Within DFT (PBEsol), the band of the bend of OH bonded to two Al (the 2nd highest in wavenumber of 3 such; 5 modes per cell) at the reacting site after the step O-H* + (O)2MoF4* → (O)3MoF3* + HF (earlier: MoF6 binds at O-H and loses F as HF, then the grafted group loses F as HF to another O-H) on hydroxyl-terminated α-Al2O3(0001) (15.3 μ-OH/nm²) (slab model with a cell area of 1.4 nm²) (remark: such values missed their lab check in r2SCAN+rVV10; the product may have lower forms) is found to have an intensity-weighted band center in the harmonic approximation of 895 cm⁻¹. The band of the free N-H stretch of hydrogen-bonded NH2 bonded to Hf and Si (one mode per cell) at the reacting site after the step N-H* + Hf(NMe2)4 → N-Hf(NMe2)3* + HNMe2 on β-Si3N4(10-10) functionalized with NH2 at 4.5/nm² and NH at 4.5/nm² (slab model with a cell area of 1.3 nm²) was studied in r²SCAN+rVV10 (remark: such values missed their lab check in r2SCAN+rVV10; the product may have lower forms), where its harmonic vibrational wavenumber ν̃ equals 3456 cm⁻¹ and its harmonic band position after H → D exchange equals 2528 cm⁻¹. The band of the bend of OH bonded to Hf (one mode per cell) at the reacting site before the step O-H* + GaEt3 → O-GaEt2* + C2H6 on HfO2(-111) (monoclinic, hydroxylated, terminal OH 2.3/nm², bridging OH 2.3/nm²) (slab model with a cell area of 1.3 nm²) was studied in r²SCAN+rVV10 (remark: such values missed their lab check in r2SCAN+rVV10), where its harmonic vibrational wavenumber ν̃ equals 689 cm⁻¹. Be at the Al position neighboring Si at the Al position (BeAl–SiAl) in zincblende AlAs in F-43m, no. 216 (charge 0, Cs symmetry, local vibrational mode: the 2nd highest of 3) was studied in r2SCAN meta-GGA, where its ω_harm equals 460 cm⁻¹ and its harmonic frequency calculated in the 64-atom host supercell with one k-point equals 465 cm⁻¹. Within rev-vdW-DF2, the band of the rock of CH3 bonded to N (mixed with the antisymmetric deformation of CH3 bonded to N; the highest in wavenumber of 3 such; 3 modes per cell) at the reacting site after the step B-O-H* + Hf(NMe2)4 → B-O-Hf(NMe2)3* + HNMe2 (earlier: BCl3 binds at O-H and loses Cl as HCl, then H2O replaces the grafted group's Cl with OH, releasing HCl (twice)) on (101)-oriented alpha-cristobalite SiO2 with 4.9 Q3 Si-OH surface sites per nm² (slab model with a cell area of 1.6 nm²) (remark: such values missed their lab check in r2SCAN+rVV10; the product may have lower forms) is found to have an intensity-weighted band center in the harmonic approximation of 1236 cm⁻¹. Within DFT (PBEsol), the band of the in-plane vibration of H bonded to three Mo (the lower in wavenumber of 2 such; one mode per cell) at the reacting site before the step OMe* + H* → MeOH (earlier: MeOH dissociates at a bond to H) on uncovered (110) face of molybdenum (slab model with a cell area of 1.1 nm²) (remark: such values missed their lab check in r2SCAN+rVV10) is found to have a harmonic vibrational wavenumber ν̃ of 831 cm⁻¹. Al at the Zn position neighboring Li at the Zn position (AlZn–LiZn) in wurtzite ZnO (charge 0, Cs symmetry, local vibrational mode: the 4th highest of 10, mostly of atoms other than the defect's Al and Li) was studied in r2SCAN meta-GGA (remark: its lab check passed, but had no case like this), where its ω_harm equals 657 cm⁻¹. The band of the rock of AsH2 bonded to Si (one mode per cell) at the reacting site after the step AsH3(g) → AsH2* + H* (at the two atoms of one dimer (bare Si and bare Sn)) on silicon (001) (clean, 2x1 reconstruction) (slab model with a cell area of 2.4 nm²) was studied in r²SCAN+rVV10 (remark: the product may have lower forms), where its harmonic vibrational wavenumber ν̃ equals 632 cm⁻¹ and its harmonic band position after H → D exchange equals 464 cm⁻¹. Within r2SCAN meta-GGA, an As-on-B antisite defect neighboring C at the As position (AsB–CAs) in cubic BAs (charge -1, C3v symmetry, local vibrational mode: the highest of 4, 2-fold degenerate) (remark: the cell may be too small; may depend on the cell's size and k-points) is found to have an ω_harm of 845 cm⁻¹ and a harmonic frequency with ¹³C substituted for ¹²C at the defect C atom of 826 cm⁻¹. Within r2SCAN meta-GGA, C at the S position neighboring C at the S position (CS–CS) in 2H-WS2 in P63/mmc, no. 194 (2H polytype, at the measured lattice, charge -2, D3h symmetry, local vibrational mode: the highest of 5, shared by the defect's C and C, 2-fold degenerate) is found to have an ω_harm of 730 cm⁻¹ and a harmonic LVM frequency ω of the doubly ¹³C-labeled defect (both ¹²C replaced) of 703 cm⁻¹. Be on In's site next to P on In's site in zinc-blende InP in F-43m (charge -1, Cs symmetry, local vibrational mode: the 6th highest of 13 found about its light atoms) was studied in r2SCAN meta-GGA (remark: further local modes may be missing; the cell may be too small; may lie within the host's longitudinal optical band), where its ω_harm equals 349 cm⁻¹. Within rev-vdW-DF2, the band of the symmetric Ru-C stretch of CH2 bonded to C and three Ru (mixed with the skeletal bend at Ru bonded to C and 9 Ru; 2 modes per cell) at the reacting site after the step ZnEt* → Zn* + Et* (earlier: ZnEt2 dissociates at its bond to Et) on uncovered (0001) face of ruthenium (slab model with a cell area of 1.0 nm²) (remark: such values missed their lab check in r2SCAN+rVV10; the product may have lower forms) is found to have an intensity-weighted band center in the harmonic approximation of 351 cm⁻¹. Within r2SCAN meta-GGA, S at the Si position (SSi) in 4H-SiC (4H polytype, charge 0, Cs symmetry, local vibrational mode: the 3rd highest of 4 found about its light atoms, mostly of atoms other than the defect's S, in a phonon gap) (remark: its lab check passed, but had no case like this) is found to have an ω_harm of 704 cm⁻¹, a vibrational frequency in the harmonic approximation with the defect's sulfur-32 replaced by sulfur-34 of 702 cm⁻¹ and a harmonic frequency with ¹³C replacing one ¹²C atom 1.81 Å from the defect's S of 683 cm⁻¹. Within RPBE at r²SCAN's lattice, Be at the Ga position neighboring P at the N position (BeGa–PN) in wurtzite GaN (charge +1, C1 symmetry, local vibrational mode: the 3rd highest of 8, mainly a stretch of P-Be, in a phonon gap) (remark: its lab check passed, but had no case like this) is found to have an ω_harm of 515 cm⁻¹. Within PBEsol at r²SCAN's lattice, a vacancy of Zn next to interstitial H in zinc-blende ZnS in F-43m (charge -1, C3v symmetry, local vibrational mode: the 3rd highest of 3, mostly of atoms other than the defect's H, 2-fold degenerate, in a phonon gap) (remark: its lab check passed, but had no case like this) is found to have a harmonic frequency calculated in the 64-atom host supercell with one k-point of 249 cm⁻¹. Within DFT (PBEsol), the band of the rock of CH3 bonded to N (mixed with the antisymmetric N-C stretch of CH3 bonded to N; the 4th highest in wavenumber of 4 such; one mode per cell) at the reacting site before the step O-H* + O-SiMe2(NMe2)* → (O)2SiMe2* + HNMe2 (earlier: SiMe2(NMe2)2 binds at O-H and loses NMe2 as HNMe2) on amorphous InGaZnO4 with a surface OH density of 6.9 nm⁻² (slab model with a cell area of 1.2 nm²) (remark: such values missed their lab check in r2SCAN+rVV10; one small patch, and a learned potential made the glass) is found to have a harmonic vibrational wavenumber ν̃ of 1028 cm⁻¹. Within r²SCAN+rVV10, the band of the S-C stretch of CH2 bonded to C and S (one mode per cell) at the reacting site after the step EtSH → SEt* + H* (EtSH dissociates at a bond to H) on uncovered (110) face of tungsten (slab model with a cell area of 1.1 nm²) (remark: such values missed their lab check in r2SCAN+rVV10; the product may have lower forms) is found to have a harmonic vibrational wavenumber ν̃ of 603 cm⁻¹ and a harmonic band position after H → D exchange of 575 cm⁻¹. Substitutional Al neighboring interstitial H (Al_Ge–H_i) in diamond-cubic Ge in Fd-3m, no. 227 (at the measured lattice, charge 0, Cs symmetry, local vibrational mode: the 3rd highest of 5) was studied in RPBE (remark: the cell may be too small), where its harmonic frequency calculated in the 64-atom host supercell with one k-point equals 414 cm⁻¹. Within r²SCAN+rVV10, the band of the bend of CH bonded to two C (mixed with the bend of CH bonded to two C and two Co; the highest in wavenumber of 3 such; one mode per cell) at the reacting site after the step aniline → NHPh* + H* (aniline dissociates at a bond to H) on bare Co(0001) (0.8 nm² cell) (remark: such values missed their lab check in r2SCAN+rVV10; the product may have lower forms) is found to have a harmonic vibrational wavenumber ν̃ of 988 cm⁻¹. Within PBEsol at r²SCAN's lattice, B at the Ga position neighboring Cu at the Ga position (BGa–CuGa) in ZB GaAs (charge -1, Cs symmetry, local vibrational mode: the highest of 3) is found to have a harmonic frequency calculated in the 64-atom host supercell with one k-point of 536 cm⁻¹. Within DFT (PBEsol), the band of the symmetric C-H stretch of CH3 bonded to Si (3 modes per cell) at the reacting site after the step O-H* + SiMe3(NMe2) → O-SiMe3* + HNMe2 on La2O3(0001) (hexagonal, hydroxylated, 10.0 OH/nm²) (slab model with a cell area of 1.2 nm²) (remark: such values missed their lab check in r2SCAN+rVV10; one of several forms of this termination; the product may have lower forms) is found to have an intensity-weighted band center in the harmonic approximation of 2929 cm⁻¹. Within rev-vdW-DF2, the band of the skeletal bend at B bonded to two F and two Rh (mixed with the antisymmetric Rh-B stretch of B bonded to two F and two Rh; the lower in wavenumber of 2 such; one mode per cell) at the reacting site before the step F* + BF2* → BF3 (earlier: BF3 dissociates at its bond to F) on uncovered (111) face of rhodium (slab model with a cell area of 1.0 nm²) (remark: such values missed their lab check in r2SCAN+rVV10) is found to have a harmonic vibrational wavenumber ν̃ of 315 cm⁻¹. Within r²SCAN+rVV10, a gain peak (mostly the umbrella of CH3 bonded to C) in the infrared difference spectrum (after less before, reacting groups only, field normal to the surface, 20 cm-1 line width) of the step ZnEt2 → ZnEt* + Et* on uncovered (111) face of iridium (slab model with a cell area of 1.0 nm²) (remark: such values missed their lab check in r2SCAN+rVV10; noisy force constants; the product may have lower forms) is found to have a harmonic vibrational wavenumber ν̃ of 1389 cm⁻¹. Within rev-vdW-DF2, the band of the skeletal bend at Ti bonded to three N and three O (mixed with the motion of the slab's own bonds; 5 modes per cell) on TiN(111), with a full layer of O in the places of the next N (slab model with a cell area of 0.9 nm²) (remark: such values missed their lab check in r2SCAN+rVV10; an idealized termination; less sure, as it couples to atoms that were held) is found to have an intensity-weighted band center in the harmonic approximation of 319 cm⁻¹.